Calculated properties

## SiGe15 in P3m1, +2% biaxial strain in the (0001) plane
Tersoff (force field) results
strain energy E<sub>s</sub>: 10.01 meV atom⁻¹
average in-plane stress (tensile positive): 3.453 GPa

## ordered SnS<sub>1.25</sub>Se<sub>0.75</sub> in Cm, -4.5% biaxial strain in the (100) plane, other dimensions held
DFT-LDA results
strain energy E<sub>s</sub>: 34.64 meV atom⁻¹
average in-plane stress (tensile positive): -5.863 GPa